Simulation summary

* monoclinic CaVO3 [C2/c]: r²SCAN+U net magnetic moment 0.00 μB/atom
* orthorhombic Sm3Pd2Sn3 [Cmcm]: PBE (remark: 4f moments left out) net magnetic moment 0.00 μB/atom
* tetragonal CsCaCo4As4 [P4/mmm]: r²SCAN net magnetic moment 0.00 μB/atom
* trigonal Ga3O2 [P-3m1]: r²SCAN net magnetic moment 0.00 μB/atom
* orthorhombic NOI [Pnma]: HSE06+D3 net magnetic moment 0.00 μB/atom
* hexagonal V2Be3B [P63/mmc]: r²SCAN net magnetic moment 0.00 μB/atom
* vacancy-ordered double perovskite Rb2PtI6: rev-vdW-DF2 net magnetic moment 0.00 μB/atom
* cation-ordered rock-salt Li3NbO4: HSE06 net magnetic moment 0.00 μB/atom
* orthorhombic Sc2MgGaSi [Pmc21]: r²SCAN net magnetic moment 0.00 μB/atom
* orthorhombic FeC2N4H2 [Pnnm]: r²SCAN+rVV10 net magnetic moment 0.00 μB/atom
* orthorhombic SrCu3O4 [Cmmm]: r²SCAN+rVV10 net magnetic moment 0.00 μB/atom
* tetragonal AlMoSCl4 [P4/n]: r²SCAN+U+rVV10 net magnetic moment 0.00 μB/atom
* orthorhombic BiOBr [Pnma]: r²SCAN net magnetic moment 0.00 μB/atom
* rhombohedral KBrF2 [R-3m]: PBE net magnetic moment 0.00 μB/atom
* hexagonal Li2Ca2Cu3As3 [P63/mmc]: r²SCAN+rVV10 net magnetic moment 0.00 μB/atom
* orthorhombic Mn4PN5 [C222]: r²SCAN net magnetic moment 0.00 μB/atom
* trigonal ordered BiTe0.5S0.5 [P3m1]: r²SCAN net magnetic moment 0.00 μB/atom
* orthorhombic RbAuTe [Pmma]: r²SCAN+rVV10 net magnetic moment 0.00 μB/atom
* hexagonal Ta2Os3Ir3 [P63/mmc]: r²SCAN net magnetic moment 0.00 μB/atom
* orthorhombic ErNiSi2 [Cmcm]: r²SCAN (remark: 4f moments left out) net magnetic moment 0.00 μB/atom
* orthorhombic BaEr2NiO5 [Immm]: r²SCAN+U (remark: 4f moments left out) net magnetic moment 0.00 μB/atom
* rhombohedral Na4Ag3Cl7 [R-3m]: r²SCAN+rVV10 net magnetic moment 0.00 μB/atom
* orthorhombic ordered Cs1.25Rb0.75SnCl4 [Pmc21]: r²SCAN+rVV10 net magnetic moment 0.00 μB/atom
* orthorhombic NaRhSi [Pnma]: r²SCAN net magnetic moment 0.00 μB/atom